Calculated properties

KPdF₆ (space group No. 166), uniaxial strain ∥ [11̄00]: -1.2% by vdW-DF3-opt1 -> density of electronic states g(E) within roughly 0.2 eV on either side of the Fermi level 1.099 states/eV per atom
Cu₄PbSiS₄Se₂ (space group No. 8), (001) in-plane biaxial strain of -1.2% by DFT-r2SCAN -> distance from S to its farthest first-shell neighbor 2.357 Å, strain along the (001) plane normal 1.014 %